vacant Si site near the interface between a pseudomorphic Si$_{0.5}$Ge$_{0.5}$ layer and its Si(001) substrate, 7.7 Å into the Si0.5Ge0.5 from interface 1, at a site bonded to 2 Ge + 2 Si
functional: DFT-HSE06
remark: one site in one model; this method missed its lab check
vertical charge transition level above the Si$_{0.5}$Ge$_{0.5}$ VBM (charge -2 → -1): 0.43 eV
relaxation energy after the vertical transition from charge -2 to -1: 0.21 eV
mass-weighted displacement ΔQ between charge states -1 and -2: 5.2 amu^½ Å